When a sheet of W4MoS7Se3 (Cm) (2 layers) is calculated with HSE06+D3(BJ) (remark: doubtful), the E_vac − E_CBM is 4.01 eV.
We ran DFT-LDA on ZrNi2Si2 (I4/mmm) and found that its mean density of states in a window of roughly ±0.4 eV centred on EF is 0.612 states/eV per atom.
We ran HSE03 on the (100) surface of MgZn2SSe2 (I-4m2) (9.9 Å film) and found that its calculated minimum vertical band gap is 2.995 eV.
When HfTi2Sb(010) (Cmcm) (t_film = 10.0 Å) is calculated with HSE06 hybrid DFT (remark: doubtful: it includes the strain energy of another functional's geometry), the surface energy is 1.72 J m⁻².
We ran r2SCAN meta-GGA on a neutral vacancy on the Pb sublattice (site 4 of 4) in Pb3Se2Te (P2/m) (24-atom simulation cell, with respect to the elemental phases) and found that its defect formation enthalpy ΔHf is 2.39 eV.
We ran MACE-MPA-0 (machine-learned potential) on BaNi2Ge (R-3m) and found that its bulk modulus B is 55 GPa.
When Y3Pd3Ag2(10-11) (P63/mcm) (t_film = 11.0 Å) is calculated with HSE06 hybrid DFT, the electron work function is 3.45 eV.
We ran HSE06 hybrid DFT on KAuCdS2(010) (P2/c) (t_film = 21.4 Å) and found that its E_vac − E_CBM is 2.45 eV.
When a sheet of VPt3S4Se4 (Pm) (2 layers) is calculated with rVV10 (remark: doubtful), the E_vac − E_CBM is 5.36 eV.
When NbRh (P4/mmm) is calculated with r2SCAN meta-GGA, the mean density of states in a window of roughly ±0.4 eV centred on EF is 0.844 states/eV per atom.
When Ga replacing Si in Co3Al3Si (R-3m) (sublattice concentration 1/4) is calculated with GGA-PBEsol, the mean density of states in a window of roughly ±0.4 eV centred on EF is 0.551 states/eV per atom, the electron spin polarization in an energy window around EF is 0.45 % and the highest spin moment of any atom is 0.337 Bohr magnetons.
We ran HSE06 hybrid DFT on a neutral Ge-on-Fe antisite (site 2 of 2) in Fe6AlGe (P-6m2) (calculated in a cell of 24 atoms) and found that its mean density of states in a window of roughly ±0.4 eV centred on EF is 0.317 states/eV per atom, its electron spin polarization in an energy window around EF is -26.66 %, its M_tot per cell is 46.9 Bohr magnetons and its highest spin moment of any atom is 2.972 Bohr magnetons.